Simulation summary

ordered CaMgGe0.5Si0.5 [P4mm, #99], vacant Mg site, optimal growth conditions for forming the defect | r2SCAN with HSE06 band edges | formation energy with the Fermi level at midgap: 1.32 eV
WOF4 [I4, #79], F self-interstitial, optimal growth conditions for forming the defect | r2SCAN+rVV10 with HSE06 band edges | formation energy with the Fermi level at midgap: 2.83 eV
smirnite (Bi2O2(TeO3)), Sb at the Te position, optimal growth conditions for forming the defect | r2SCAN+rVV10 with HSE06 band edges | formation energy with the Fermi level at midgap: 1.18 eV
BaMg3TiN4 [Cm], C on N's site, site 2a at 0.62 0 0.37, in the growth that favours it most | r2SCAN with HSE06 band edges | formation energy with the Fermi level at midgap: 1.69 eV
PdTiO4 [I41md], O vacancy, site 8b at 0 0.3 0.5, in equilibrium with the phases into which the crystal would decompose | r2SCAN with HSE06 band edges (remark: further charges may be stable) | formation energy with the Fermi level at midgap: 1.40 eV
ordered Cd0.8Zn0.2Se [R3m, #160], vacant Cd site, 3a position (0, 0, 0.2), optimal growth conditions for forming this defect | r2SCAN+rVV10 with HSE06 band edges | formation energy with the Fermi level at midgap: 1.45 eV
AgZn3InS5 [P1], In on Zn's site, site 1a at 0.0 0.19 0.59, in the growth that favours it most | r2SCAN with HSE06 band edges | formation energy with the Fermi level at midgap: -0.01 eV
diamond cubic Si [Fd-3m], interstitial Ar, in the growth that favours it most | r2SCAN with HSE06 band edges | formation energy with the Fermi level at midgap: 6.64 eV